DFT results

r2SCAN+D4 run on trigonal GaIn₇Te₃Se₅ (No. 156), neutral missing indium atom (site 1 of 7), 48-atom simulation cell (remark: doubtful) finished: net spin magnetic moment per cell = 0.337 μ_B, highest spin moment of any atom = 0.038 μ_B
LDA+U run on tetragonal CuLi₂AsS₄ (No. 121), antimony incorporated on the sulfur sublattice, sublattice concentration 1/20 finished: net spin magnetic moment per cell = 1 μ_B, highest spin moment of any atom = 0.549 μ_B
r2SCAN+rVV10 run on LiMgH3 (R-3), Zn substituting for Li, 1 in 8 (remark: doubtful: the moment doesn't fit the electron count, so bands are partly filled on this k-mesh) finished: net spin magnetic moment per cell = 0.852 μ_B, highest spin moment of any atom = 0.226 μ_B
r2SCAN+D3(BJ) run on tetragonal Al₃B₂As₅ (No. 119), neutral missing aluminum atom (site 1 of 2), 50-atom simulation cell finished: net spin magnetic moment per cell = 0.942 μ_B, highest spin moment of any atom = 0.177 μ_B
DFT (r2SCAN) run on tetragonal CdNa₂SiSe₄ (No. 82), bismuth incorporated on the silicon sublattice, sublattice concentration 1/4 finished: net spin magnetic moment per cell = 0.999 μ_B, highest spin moment of any atom = 0.139 μ_B
DFT (PBEsol) run on CaSO4 (P6422), Ta substituting for S, 1 in 6 finished: net spin magnetic moment per cell = 1 μ_B, highest spin moment of any atom = 0.130 μ_B
rev-vdW-DF2 run on monoclinic SiO₂ (No. 9), antimony incorporated on the silicon sublattice (site 2 of 2), sublattice concentration 1/12 finished: net spin magnetic moment per cell = 1.004 μ_B, highest spin moment of any atom = 0.225 μ_B
hybrid DFT (HSE06) run on cubic spinel Cr₂CuO₄, neutral missing copper atom, 28-atom simulation cell (remark: doubtful) finished: net spin magnetic moment per cell = 19 μ_B, highest spin moment of any atom = 2.823 μ_B